Computed values

Compound & Symmetry & Method & Remark & Energy of mixing ΔE$_{mix}$ (reference states: IrSnSe$_4$ and IrGeSe$_4$, both in space group C2/m) [meV per atom] \\
\hline
ordered IrSn$_{0.5}$Ge$_{0.5}$Se$_4$ & P-1, no. 2 & LDA & doubtful: it includes the strain energy of another functional's geometry & 5.884 \\